{"formula": "ordered Mg0.5Cd0.5Te", "sg": "#26", "case": "(010) surface, outermost layer MgTe, subsurface CdTe", "xc": "r²SCAN+rVV10", "surface energy [J/m2]": 0.42}
{"formula": "Y3ZrZn4", "sg": "#123", "case": "(201) surface, outermost layer half a plane of Y, subsurface Zn, Y, Zn and Zr", "xc": "DFT-r2SCAN", "mean in-plane tensile surface stress [N/m]": 1.3}